Computed values

Q: What does DFT (r2SCAN) give for CaW4Ru45Os6 (P-6m2)?
A: The surface energy of the lowest termination of the easiest face is 1.14 J/m² and the work function of the lowest termination of the easiest face is 1.89 eV.

Task: estimate the DFT (r2SCAN) result for orthorhombic Si11Tc6W42 (No. 25).
Answer: surface energy of the lowest termination of the easiest face 2.41 J/m², work function of the lowest termination of the easiest face 4.49 eV and share of Si in the easiest face as seen from above 71 %

Task: estimate the DFT (PBEsol) result for Sc3CO2 (C2/c).
Answer: surface energy of the lowest termination of the easiest face 1.32 J/m² and work function of the lowest termination of the easiest face 2.04 eV

Q: What does r2SCAN+rVV10 give for BaAc2SbTe2 (P-3m1)?
A: The surface energy of the lowest termination of the easiest face is 0.54 J/m² and the work function of the lowest termination of the easiest face is 2.60 eV.

Q: What does DFT (r2SCAN) give for SrPdBN (P4/nmm)?
A: The surface energy of the lowest termination of the easiest face is 0.65 J/m².

Task: estimate the DFT (r2SCAN) result for orthorhombic B2Mn2Pt (No. 65) (element: Pt).
Answer: surface energy of the lowest termination of the easiest face 2.48 J/m²

Task: estimate the DFT (r2SCAN) result for Ho4Si3B8 (P4/mbm) (element: Si).
Answer: surface energy of the lowest termination of the easiest face 0.97 J/m²

Task: estimate the DFT (r2SCAN) result for Ba5LaTh25P32 (P2/m).
Answer: surface energy of the lowest termination of the easiest face 0.84 J/m²

Q: What does r2SCAN+rVV10 give for trigonal Ac11RaSb4Te8 (No. 164)?
A: The surface energy of the lowest termination of the easiest face is 0.57 J/m² and the work function of the lowest termination of the easiest face is 2.55 eV.

Q: What does DFT (r2SCAN) give for BaLaPt2Si6 (Amm2)?
A: The surface energy of the lowest termination of the easiest face is 0.67 J/m².

Q: What does DFT (r2SCAN) give for cubic N3OSc4 (No. 221)?
A: The surface energy of the lowest termination of the easiest face is 1.22 J/m² and the work function of the lowest termination of the easiest face is 1.67 eV.

Task: estimate the r2SCAN+rVV10 result for tetragonal Se3Sr2Y (No. 139).
Answer: surface energy of the lowest termination of the easiest face 0.52 J/m²